Calculated properties

compound; symmetry; theory; result
Ba-Pt-In compound Ba4PtIn; P21/m, No. 11; DFT-r2SCAN; "Ba 5d contribution to N(E_F) in states per eV per Ba atom 0.83; Pt 5d contribution to N(E_F) in states per eV per Pt atom 0.11; In 5s contribution to N(E_F) in states per eV per In atom 0.047; In 5p contribution to N(E_F) in states per eV per In atom 0.92"
Ni3Au2Ga2; R-3m; DFT-r2SCAN; "Ni 3d contribution to N(E_F) in states per eV per Ni atom 0.67; Au 5d contribution to N(E_F) in states per eV per Au atom 0.13; Ga 4s contribution to N(E_F) in states per eV per Ga atom 0.088; Ga 4p contribution to N(E_F) in states per eV per Ga atom 0.37"
copper ruthenium oxide (Cu3RuO6); R-3, No. 148; r2SCAN+U; "Cu 3d contribution to N(E_F) in states per eV per Cu atom 0.087; Ru 4d contribution to N(E_F) in states per eV per Ru atom 0.68; O 2p contribution to N(E_F) in states per eV per O atom 0.24"
calcium chromium phosphide (CaCr2P2); I4/mmm, No. 139; DFT-r2SCAN; "Ca 3d contribution to N(E_F) in states per eV per Ca atom 0.12; Cr 3d contribution to N(E_F) in states per eV per Cr atom 0.72; P 3p contribution to N(E_F) in states per eV per P atom 0.22"
hafnium indium carbide (Hf5In2C3); R-3m, No. 166; DFT-r2SCAN; "Hf 5d contribution to N(E_F) in states per eV per Hf atom 0.33; In 5s contribution to N(E_F) in states per eV per In atom 0.029; In 5p contribution to N(E_F) in states per eV per In atom 0.12; C 2p contribution to N(E_F) in states per eV per C atom 0.036"
Rh-Ir-Zn compound RhIrZn6; Pmm2, No. 25; DFT-r2SCAN; "Rh 4d contribution to N(E_F) in states per eV per Rh atom 0.52; Ir 5d contribution to N(E_F) in states per eV per Ir atom 0.55; Zn 3d contribution to N(E_F) in states per eV per Zn atom 0.009"
iron tin germanide (Fe3SnGe2); P6/mmm, No. 191; DFT-r2SCAN; "Fe 3d contribution to N(E_F) in states per eV per Fe atom 0.48; Sn 5s contribution to N(E_F) in states per eV per Sn atom 0.018; Sn 5p contribution to N(E_F) in states per eV per Sn atom 0.38; Ge 4s contribution to N(E_F) in states per eV per Ge atom 0.042; Ge 4p contribution to N(E_F) in states per eV per Ge atom 0.093"
cobalt titanium sulfide (CoTi2S4); Fd-3m, No. 227; DFT-r2SCAN; "Co 3d contribution to N(E_F) in states per eV per Co atom 0.48; Ti 3d contribution to N(E_F) in states per eV per Ti atom 1.11; S 3p contribution to N(E_F) in states per eV per S atom 0.036"
Hf-Ta-W compound HfTa4W; C2/m, No. 12; DFT-r2SCAN; "Hf 5d contribution to N(E_F) in states per eV per Hf atom 1.15; Ta 5d contribution to N(E_F) in states per eV per Ta atom 1.05; W 5d contribution to N(E_F) in states per eV per W atom 0.59"
Sr-Pd-Al compound SrPd2Al8; C2/m, No. 12; DFT-r2SCAN; "Sr 4d contribution to N(E_F) in states per eV per Sr atom 0.27; Pd 4d contribution to N(E_F) in states per eV per Pd atom 0.11; Al 3p contribution to N(E_F) in states per eV per Al atom 0.23"
Ba-Cu-Ga compound Ba3Cu2Ga3; C2/m, No. 12; DFT-r2SCAN; "Ba 5d contribution to N(E_F) in states per eV per Ba atom 0.58; Cu 3d contribution to N(E_F) in states per eV per Cu atom 0.12; Ga 4s contribution to N(E_F) in states per eV per Ga atom 0.049; Ga 4p contribution to N(E_F) in states per eV per Ga atom 0.86"
scandium nickel arsenide (ScNiAs); P63mc, No. 186; DFT-r2SCAN; "Sc 3d contribution to N(E_F) in states per eV per Sc atom 0.13; Ni 3d contribution to N(E_F) in states per eV per Ni atom 0.060; As 4s contribution to N(E_F) in states per eV per As atom 0.003; As 4p contribution to N(E_F) in states per eV per As atom 0.047"